Calculations on a Zn atom (bonded to 4 O; 2.40 Å from the defect) at interstitial H (charge -1; as H on metal; nearest metals Zn at 1.6 Å, Zn at 1.7 Å, Zn at 2.4 Å, Zn at 2.5 Å and In at 3.1 Å) in a-InZnO (In:Zn = 1:5) with DFT (r2SCAN) (remark: such values missed their lab check; a learned potential made the glass; usually not the lowest form at this charge) yield a ⁶⁷Zn NQCC (C_Q) of -26.3 MHz and an EFG asymmetry parameter η of 0.11.

With PBEsol + harmonic transition-state theory on rescaled r²SCAN geometries and vibrations, we obtain for Br(i) migration in Al3Sc (scandium trialuminide) (space group Pm-3m) (at rest Br takes a site of Al and pushes that atom out, under 1 bar each of HBr and H2, as if the solution stayed dilute and no compound formed) (remark: not checked against measurements; the small cell strains the saddle, raising its energy) a log₁₀ of the permeability Φ (atoms m⁻¹ s⁻¹) at 100 °C of -60.9, a log₁₀ of the permeability Φ (atoms m⁻¹ s⁻¹) at 400 °C of -26.2 and a log₁₀ of the permeability Φ (atoms m⁻¹ s⁻¹) at 800 °C of -10.0.